- HgZnTe2 [R3m]: DFT (LDA) lowest optical phonon at the zone centre (negative if imaginary) 28.21 cm⁻¹
- Fe2PtNi9 [Cmmm]: EAM (force field) lowest optical phonon at the zone centre (negative if imaginary) 69.10 cm⁻¹
- anatase-type stannic oxide: DFT (LDA) lowest optical phonon at the zone centre (negative if imaginary) 148.3 cm⁻¹
- Mg$_2$ZnO$_3$ [P$\bar{3}$m1, #164], (0001)-plane biaxial strain: +1.5%, cell clamped out of plane: DFT-PBEsol lowest optical phonon at the zone centre (negative if imaginary) 130.4 cm⁻¹, mean electronic relative permittivity 3.783, long-wavelength refractive index (mean over directions) 1.945, birefringence (extraordinary less ordinary index) -0.028
- ScB$_2$N$_3$ [P6$_3$/mcm, #193], lattice parameters set to AlB$_2$N$_3$ values: rev-vdW-DF2 lowest optical phonon at the zone centre (negative if imaginary) -280.0 cm⁻¹
- YAlSe$_3$ [Pm$\bar{3}$m, #221], at p = 2.5 GPa: SevenNet-l3i5 (machine-learned potential) lowest optical phonon at the zone centre (negative if imaginary) -126.7 cm⁻¹
- SiGe3 [P3m1]: DFT (LDA) lowest optical phonon at the zone centre (negative if imaginary) 51.63 cm⁻¹
- TiHfCN [P4/mmm], -2% biaxial strain in the (001) plane: PET-MAD-S 1.6 (machine-learned potential) lowest optical phonon at the zone centre (negative if imaginary) 200.5 cm⁻¹
- Mg$_2$Zn$_3$S$_4$Se [R3m, #160]: DFT-PBEsol lowest optical phonon at the zone centre (negative if imaginary) 37.37 cm⁻¹, mean electronic relative permittivity 5.493, long-wavelength refractive index (mean over directions) 2.344
- ordered Ga$_{0.75}$Al$_{0.25}$As [P$\bar{4}$m2, #115], under biaxial strain of +1% in the (001) plane: DFT-PBEsol lowest optical phonon at the zone centre (negative if imaginary) 65.43 cm⁻¹
- C [Fd-3m], -1.5% biaxial strain in the (001) plane, other dimensions held: DFT (r2SCAN) lowest optical phonon at the zone centre (negative if imaginary) 1356 cm⁻¹, mean electronic relative permittivity 5.731, long-wavelength refractive index (mean over directions) 2.394, birefringence (extraordinary less ordinary index) 0.035 [experiment: unstrained C (diamond, Fd-3m): electronic permittivity = 5.5, refractive index = 2.42 (at 514.5 nm); unstrained C (graphite, P63/mmc): size of the birefringence = 0.5 (single crystal)]
- Sn$_4$Ge$_2$Se$_3$Te$_3$ [P2/m, #10]: PET-MAD-S 1.6 (machine-learned potential) lowest optical phonon at the zone centre (negative if imaginary) -100.8 cm⁻¹
- rock-salt aluminum nitride, (111)-plane biaxial strain: +2%, cell clamped out of plane: DFT-PBEsol lowest optical phonon at the zone centre (negative if imaginary) 414.7 cm⁻¹, mean electronic relative permittivity 5.299, long-wavelength refractive index (mean over directions) 2.302, birefringence (extraordinary less ordinary index) -0.027 [experiment: unstrained AlN (P63mc): electronic permittivity = 4.6, refractive index = 2.11 (at 1550 nm, 300 K)]
- inverse Heusler Mn2CoAl [F-43m], +1.6% biaxial strain in the (001) plane: MACE-MPA-0 (machine-learned potential) lowest optical phonon at the zone centre (negative if imaginary) 162.6 cm⁻¹
- ThCu2Ge2 [I4/mmm]: DFT-PBEsol lowest optical phonon at the zone centre (negative if imaginary) -43.58 cm⁻¹
- rhombohedral germanium monotelluride, under biaxial strain of -0.8% in the (0001) plane: DFT-PBEsol lowest optical phonon at the zone centre (negative if imaginary) 87.30 cm⁻¹